Compound; Symmetry; System; Functional; Remark; Result; lab value
ordered W0.5Mo0.5S2; -; isolated sheet, +3% uniaxial strain in its plane, at right angles to a shortest lattice vector, other dimensions held; GFN1-xTB (tight binding); -; softest optical mode frequency at q = 0 (negative if unstable) 112.9 cm⁻¹; -
Hf1 N4 Ta1 Zr2; P4mm; -; MACE-MPA-0 (machine-learned potential); -; softest optical mode frequency at q = 0 (negative if unstable) 76.94 cm⁻¹; -
Cr1 Mo1 N2; P-3m1; -; revPBE; -; softest optical mode frequency at q = 0 (negative if unstable) 168.7 cm⁻¹; -
HfZrO4; P-4m2; at 6 GPa; vdW-DF; -; softest optical mode frequency at q = 0 (negative if unstable) 64.82 cm⁻¹; -
Al3 B5 C1; Amm2; -; SevenNet-0 (machine-learned potential); -; softest optical mode frequency at q = 0 (negative if unstable) -131.3 cm⁻¹; -
tantalum dioxyfluoride; P4/mmm; -1.2% uniaxial strain along [001]; PBE; -; softest optical mode frequency at q = 0 (negative if unstable) -137.5 cm⁻¹; -
In1 Mo3 Te3; P6_3/m; -1% uniaxial strain along [11-20]; PET-OMAD-S (machine-learned potential); -; softest optical mode frequency at q = 0 (negative if unstable) 37.77 cm⁻¹; -
Rh1 Ru3; P-6m2; -0.5% biaxial strain in the (0001) plane; PBE; -; softest optical mode frequency at q = 0 (negative if unstable) 122.7 cm⁻¹; -
C1 Si1 Ta1 V1; R3m; -; PET-OMat-S (machine-learned potential); -; softest optical mode frequency at q = 0 (negative if unstable) 137.5 cm⁻¹; -
Cs1 P2 Re2; I4/mmm; on the lattice of CsMn2P2; r²SCAN; -; softest optical mode frequency at q = 0 (negative if unstable) 73.88 cm⁻¹; -
Au1 Cu2; P-3m1; -; PET-OMAD-S (machine-learned potential); -; softest optical mode frequency at q = 0 (negative if unstable) 73.78 cm⁻¹; -
NaCl-type hafnium carbide; -; -3% uniaxial strain along [001]; PBEsol; -; softest optical mode frequency at q = 0 (negative if unstable) 425.7 cm⁻¹; -
zirconium disulfide; P-3m1; -0.5% biaxial strain in the (0001) plane; PBE+D3(BJ); -; "softest optical mode frequency at q = 0 (negative if unstable) 157.6 cm⁻¹; average high-frequency dielectric constant 10.32"; unstrained ZrS2 (CdI2 type, P-3m1): electronic permittivity 9.23 (in the basal plane, 298 K, infrared reflectance)
ordered MnS0.5Se0.5; R-3m; +1.5% biaxial strain in the (0001) plane; PBEsol; -; softest optical mode frequency at q = 0 (negative if unstable) 89.92 cm⁻¹; -
zinc germanium nitride; R3m; -; PBE+D3(BJ); -; softest optical mode frequency at q = 0 (negative if unstable) 118.5 cm⁻¹; -
Ba2 O6 Sn1 Zr1; Fm-3m; on the lattice of Ba2TiSnO6; PBEsol; -; "softest optical mode frequency at q = 0 (negative if unstable) -61.85 cm⁻¹; average high-frequency dielectric constant 4.600; directionally averaged long-wavelength refractive index 2.145; birefringence (n_e − n_o) 0.000"; -
C1 Si1 Ta2; Pmmn; -; PET-MAD-S 1.6 (machine-learned potential); -; softest optical mode frequency at q = 0 (negative if unstable) -89.58 cm⁻¹; -
Bi4 Ge1 Te7; P-3m1; at 2 GPa; GFN1-xTB (tight binding); -; softest optical mode frequency at q = 0 (negative if unstable) -145.9 cm⁻¹; -
As2 Ga3 P1; P3m1; -; PBE; -; softest optical mode frequency at q = 0 (negative if unstable) 56.32 cm⁻¹; -
K1 La1 O6 Ti2; Amm2; -; SevenNet-l3i5 (machine-learned potential); -; softest optical mode frequency at q = 0 (negative if unstable) 59.98 cm⁻¹; -
α-quartz silica; P3_121; -; PET-OMat-S (machine-learned potential); -; softest optical mode frequency at q = 0 (negative if unstable) 118.2 cm⁻¹; -
Li3 P1 Te4; I-42m; -; PET-OMAD-S (machine-learned potential); doubtful: it relaxed to a cell whose proportions differ from the given one's by over 8%; softest optical mode frequency at q = 0 (negative if unstable) 45.93 cm⁻¹; -
Mg2STe; P3m1; +2% biaxial strain in the (11-20) plane; PBE+D3(BJ); -; softest optical mode frequency at q = 0 (negative if unstable) 58.59 cm⁻¹; -
YIn2GaN4; I4/mmm; -; PET-OMAD-S (machine-learned potential); -; softest optical mode frequency at q = 0 (negative if unstable) -222.1 cm⁻¹; -
rock-salt indium arsenide; Fm-3m; -0.8% biaxial strain in the (111) plane; GFN1-xTB (tight binding); -; softest optical mode frequency at q = 0 (negative if unstable) 205.3 cm⁻¹; -
half-Heusler TiPtGe; -; -1% biaxial strain in the (111) plane; PBE; -; softest optical mode frequency at q = 0 (negative if unstable) 193.4 cm⁻¹; -
Pb2TeS; P4/mmm; +3.6% shear strain between [110] and [001]; PET-OMAD-S (machine-learned potential); -; softest optical mode frequency at q = 0 (negative if unstable) -81.03 cm⁻¹; -
Al1 Cu1; P-6m2; -0.75% uniaxial strain along [0001]; LDA; -; softest optical mode frequency at q = 0 (negative if unstable) 186.8 cm⁻¹; -
matlockite-type PbFBr; -; -; PBE; -; "softest optical mode frequency at q = 0 (negative if unstable) -61.27 cm⁻¹; average high-frequency dielectric constant 4.720; directionally averaged long-wavelength refractive index 2.173"; -
C1 N1 Th1; C2/m; +2% biaxial strain in the (100) plane; r²SCAN; -; "softest optical mode frequency at q = 0 (negative if unstable) 93.03 cm⁻¹; average high-frequency dielectric constant 6.497; directionally averaged long-wavelength refractive index 2.549"; -
ordered WS0.75SeTe0.25; Cm; -; PET-OMAD-S+D3(BJ) (machine-learned potential); -; softest optical mode frequency at q = 0 (negative if unstable) 27.48 cm⁻¹; -
lead titanate; Pm-3m; on the lattice of PbHfO3; PBE; -; "softest optical mode frequency at q = 0 (negative if unstable) -349.9 cm⁻¹; average high-frequency dielectric constant 9.012; directionally averaged long-wavelength refractive index 3.002; birefringence (n_e − n_o) 0.000"; "unstrained PbTiO3 (P4mm): electronic permittivity 7 (300 K); unstrained PbTiO3 (tetragonal, P4mm): refractive index 2.75 (at 589 nm)"